DFT results

[r²SCAN+rVV10] m-HfO2 (-111) slab in vacuum (P21/c, 6 cation layers), bare slab, 1 Be_Hf + 1 V_O per 44 Å² cell, Be in the 2nd cation layer (remark: not checked against measurements; includes a move of the O vacancy to the surface): shortest Be–vacancy distance d(Be–V_O) = 4.78 Å, mean change in the vectors of bonds distant from the dopant sites = 0.03 Å